When a Ga atom (bonded to 5 O; 3.02 Å from the defect) at an O vacancy (charge 0; the missing O was bonded to 3 Ga; nearest metals Ga at 1.5 Å, Ga at 1.5 Å, Ga at 2.4 Å, Ga at 3.0 Å and Ga at 3.0 Å) in amorphous In-Ga oxide (In:Ga = 1:2) is calculated with LAK on r²SCAN geometries (remark: such values missed their lab check; a learned potential made the glass), the C_Q(⁷¹Ga) is -6.9 MHz.
We ran r²SCAN on a Ga atom (bonded to 4 O; 3.66 Å from the defect) at interstitial H (charge +1; as a hydroxyl; nearest metals Ga at 2.3 Å, Ga at 2.4 Å, Ga at 2.7 Å, Ga at 2.8 Å and In at 2.9 Å) in amorphous InGaO_x (In/Ga = 1/1) (remark: such values missed their lab check; a learned potential made the glass; the sign means little, as η is near 1) and found that its C_Q(⁷¹Ga) is -16.7 MHz and its ηQ is 0.91.
When a Ga atom (bonded to 4 O; 3.56 Å from the defect) at an O vacancy holding one H (charge +1; as H on metal; the missing O was bonded to 3 In; nearest metals In at 2.0 Å, In at 2.1 Å, In at 2.4 Å, Ga at 3.1 Å and Zn at 3.3 Å) in In-Ga-Zn oxide (amorphous, 2:3:1 metal atomic ratio) is calculated with HSE06 on r²SCAN geometries (remark: such values missed their lab check; a learned potential made the glass), the C_Q(⁷¹Ga) is -18.1 MHz.
We ran r²SCAN on a Ga atom (with a share of the trapped electrons; neighbours O at 1.89, 1.91 and 1.94 Å; nearest metal Ga at 2.47 Å; 2.8 Å from the defect) at interstitial H (charge -1; as a hydroxyl; nearest metals Ga at 2.6 Å, In at 2.7 Å, Ga at 2.8 Å, Ga at 3.1 Å and Ga at 3.2 Å) in amorphous InGaO_x (In/Ga = 1/5) (remark: such values missed their lab check; a learned potential made the glass; metals trap two of the electrons, and in HSE06 such forms are almost never as stable as charge +1; includes a lasting rearrangement of the glass) and found that its C_Q(⁷¹Ga) is 18.1 MHz and its ηQ is 0.76.
When a Ga atom (bonded to 4 O; 2.57 Å from the defect) at interstitial H (charge -1; as a hydroxyl; nearest metals Ga at 2.4 Å, Ga at 2.5 Å, Ga at 2.6 Å, Ga at 2.6 Å and Ga at 2.9 Å) in amorphous Ga-Zn oxide (Ga:Zn = 5:1) is calculated with HSE06 on r²SCAN geometries (remark: such values missed their lab check; a learned potential made the glass; metals trap two of the electrons; includes a lasting rearrangement of the glass), the C_Q(⁷¹Ga) is 13.5 MHz.
When a Ga atom (bonded to 4 O; 3.61 Å from the defect) at an O vacancy holding two H (charge +2; as one H on metal and a hydroxyl; the missing O was bonded to 2 Ga and 2 Zn; nearest metals Ga at 1.7 Å, Ga at 2.3 Å, Zn at 2.4 Å, Zn at 2.5 Å and Ga at 3.5 Å) in amorphous Ga-Zn oxide (Ga:Zn = 2:1) is calculated with r²SCAN (remark: such values missed their lab check; a learned potential made the glass), the C_Q(⁷¹Ga) is -14.4 MHz and the ηQ is 0.26.
When a Ga atom (neighbours O at 1.81, 1.85 and 1.93 Å; H at 1.57 Å; nearest metal Ga at 3.08 Å; 1.57 Å from the defect) at an O vacancy holding one H (charge -1; as H on metal; the missing O was bonded to 2 Ga and 1 Zn; nearest metals Zn at 1.6 Å, Ga at 1.7 Å, Ga at 1.9 Å, Ga at 3.2 Å and Ga at 3.2 Å) in In-Ga-Zn oxide (amorphous, 1:4:1 metal atomic ratio) is calculated with LAK on r²SCAN geometries (remark: such values missed their lab check; a learned potential made the glass; metals trap two of the electrons, and in HSE06 such forms are almost never as stable as charge +1), the C_Q(⁷¹Ga) is 28.5 MHz and the ηQ is 0.26.
We ran LAK on r²SCAN geometries on a Ga atom (bonded to 5 O; 2.30 Å from the defect) at interstitial H (charge +1; as a hydroxyl; nearest metals Zn at 2.3 Å, Ga at 2.3 Å, Zn at 2.4 Å, Ga at 2.6 Å and Ga at 2.6 Å) in amorphous Ga-Zn oxide (Ga:Zn = 1:1) (remark: such values missed their lab check; a learned potential made the glass) and found that its C_Q(⁷¹Ga) is 12.5 MHz.
We ran LAK on r²SCAN geometries on a Ga atom (bonded to 4 O; 1.45 Å from the defect) at an O vacancy (charge +2; the missing O was bonded to 3 Ga; nearest metals Ga at 1.4 Å, Ga at 2.0 Å, Ga at 2.3 Å, Ga at 2.7 Å and Ga at 3.3 Å) in a-Ga₂O₃ (remark: such values missed their lab check; a learned potential made the glass) and found that its C_Q(⁷¹Ga) is -16.3 MHz.
We ran r²SCAN on a Ga atom (bonded to 4 O; 3.94 Å from the defect) at an O vacancy holding one H (charge -1; as H on metal; the missing O was bonded to 1 In, 1 Ga and 1 Zn; nearest metals Ga at 1.8 Å, Zn at 2.1 Å, In at 2.6 Å, Zn at 3.0 Å and Ga at 3.2 Å) in amorphous In-Ga-Zn oxide (In:Ga:Zn = 1:2:1) (remark: such values missed their lab check; a learned potential made the glass; it may ionize in a larger cell; metals trap two of the electrons, and in HSE06 such forms are almost never as stable as charge +1) and found that its C_Q(⁷¹Ga) is 19.5 MHz and its ηQ is 0.41.
We ran HSE06 on r²SCAN geometries on a Ga atom (bonded to 4 O; 3.85 Å from the defect) at an O vacancy (charge 0; the missing O was bonded to 2 In and 2 Zn; nearest metals Zn at 1.4 Å, In at 1.8 Å, Zn at 2.3 Å, In at 3.1 Å and Zn at 3.2 Å) in In-Ga-Zn oxide (amorphous, 1:3:2 metal atomic ratio) (remark: such values missed their lab check; a learned potential made the glass) and found that its C_Q(⁷¹Ga) is 11.1 MHz.
We ran HSE06 on r²SCAN geometries on a Ga atom (bonded to 6 O; 3.89 Å from the defect) at interstitial H (charge -1; as H on metal; nearest metals In at 1.9 Å, In at 2.0 Å, In at 2.3 Å, Ga at 3.2 Å and In at 3.3 Å) in amorphous InGaO_x (In/Ga = 2/1) (remark: such values missed their lab check; a learned potential made the glass; usually not the lowest form at this charge) and found that its C_Q(⁷¹Ga) is -22.5 MHz.